Calculated properties

With r²SCAN, we obtain for V_Se⁰ in trigonal Zr3Ti3CoSe2 (zirconium titanium cobalt selenide) (P31m) (periodic cell with 27 atoms) a density of states within about 0.4 eV of the Fermi level of 0.891 states/eV per atom. Calculations on Ag_Cu in hexagonal La-Cu-Bi compound La5CuBi3 (P6_3/mcm) (sublattice concentration 1/4) with BLYP yield a density of states within about 0.4 eV of the Fermi level of 1.081 states/eV per atom.